Computed values

Calculations on sodium bromide [P4₂/mnm, No. 136] with DFT-r2SCAN yield a static dielectric constant of 3.7. As measured, NaBr (Fm-3m) has a static permittivity of 6.4 (table mostly at 300 K).
Calculations on Be₂Sn₂P₃As [C2, No. 5] ((001) biaxial strain, ε = -2.4%) with DFT-r2SCAN (remark: doubtful) yield a static dielectric constant of 12.1.
With DFT-PBEsol, we obtain for KB3S5 [P1] a static dielectric constant of 6.8.
With DFT-PBEsol, we obtain for InAl2As2P [Pm] a static dielectric constant of 12.4.
Calculations on Zn₄InGaO₇ [P6₃/mmc, No. 194] ((112̄0) biaxial strain, ε = -3.6%) with DFT-PBEsol (remark: doubtful) yield a static dielectric constant of 11.2.
Calculations on Mg₂GaBiO₆ [R3, No. 146] ((101̄0) biaxial strain, ε = -4.5%) with DFT-r2SCAN yield a static dielectric constant of 12.2.
Calculations on delafossite AgAlO2 [R-3m] with DFT (LDA) yield a static dielectric constant of 10.5.
With DFT-PBEsol, we obtain for LiScAlBiO6 [R3] (+3% uniaxial strain along [1-100]) (remark: doubtful) a static dielectric constant of 16.2.
With DFT-r2SCAN, we obtain for Rb2ZnGeSe4 [I-42m] (-3% biaxial strain in the (100) plane, other dimensions held) a static dielectric constant of 7.8.
Calculations on NaLiIn2Te4 [I-4] with DFT-r2SCAN yield a static dielectric constant of 8.7.
With DFT-r2SCAN, we obtain for RbMgCsF₄ [I4mm, No. 107] a static dielectric constant of 6.1.
With DFT-PBEsol, we obtain for Li3Cl2At [Imm2] (+1.2% biaxial strain in the (001) plane) a static dielectric constant of 5.8.
Calculations on ordered Cd₀.₅Zn₀.₅S [Cm, No. 8] with DFT-PBEsol yield a static dielectric constant of 9.6.
With r2SCAN+D4, we obtain for 2H-silicon carbide [P6₃mc, No. 186] (sheared by +4.5% between the [11̄00] and [112̄0] axes) a static dielectric constant of 10.0. In the lab, unstrained SiC (wurtzite, P63mc) shows a static permittivity of 10 (298 K).
With DFT-PBEsol, we obtain for Ca₄NSbTe [Cmcm, No. 63] (remark: doubtful) a static dielectric constant of 19.3.
Calculations on NaBaAlH₆ [F4̄3m, No. 216] with DFT-PBEsol yield a static dielectric constant of 12.1.
Calculations on RbBrCl₂ [R3̄m, No. 166] with DFT-PBEsol yield a static dielectric constant of 9.8.
Calculations on ordered MgSb₁.₂₅As₀.₇₅ [P1, No. 1] with DFT-r2SCAN yield a static dielectric constant of 10.4.
Calculations on CaSnO3 [Cmcm] (-1% uniaxial strain along [100]) with DFT-PBEsol yield a static dielectric constant of 13.5. In experiments on unstrained CaSnO3 (perovskite, Pnma), the static permittivity is 14 (ceramic, 293 K, at 1 MHz).
Calculations on LiCuAl₂Te₄ [I4̄, No. 82] with DFT (LDA) yield a static dielectric constant of 9.9.
With DFT-r2SCAN, we obtain for SrO2 [Cmcm] (+1% biaxial strain in the (001) plane) a static dielectric constant of 6.5.
With DFT-PBEsol, we obtain for CsNaOsO₄ [I4̄, No. 82] ((100) biaxial strain, ε = -0.5%) (remark: doubtful) a static dielectric constant of 4.9.
With DFT-PBEsol, we obtain for LaHf₂NbO₈ [I4̄, No. 82] a static dielectric constant of 35.7.
Calculations on Ba2MgCaSe4 [P2/m] with DFT-r2SCAN yield a static dielectric constant of 17.3.
Calculations on RbGaH₄ [F4̄3m, No. 216] (+1% (111) biaxial strain, out-of-plane dimension fixed) with DFT-PBEsol yield a static dielectric constant of 6.0.
Calculations on CaGa₂SiN₄ [I4̄2m, No. 121] (P = 12 GPa) with DFT-PBEsol yield a static dielectric constant of 12.1.
Calculations on MgGa₂HfO₆ [R3, No. 146] (-1.2% [112̄0] uniaxial strain) with DFT-r2SCAN yield a static dielectric constant of 14.9.
Calculations on Cd₂HfSnO₆ [R3, No. 146] ((0001) biaxial strain, ε = +1.5%) with DFT-r2SCAN yield a static dielectric constant of 22.6.
Calculations on Cs₂K₂ZnP₂ [R3̄m, No. 166] ((112̄0) biaxial strain, ε = +1.5%) with DFT-PBEsol (remark: doubtful) yield a static dielectric constant of 9.8.
With DFT-r2SCAN, we obtain for MgCdZn₂Te₂S₂ [P2, No. 3] a static dielectric constant of 9.5.
With DFT-r2SCAN, we obtain for Ca2Sn3O8 [C2/m] (at 15 GPa) a static dielectric constant of 7.9.
With DFT-r2SCAN, we obtain for ordered MgTe₀.₅S₀.₅ [Pm, No. 6] a static dielectric constant of 7.2.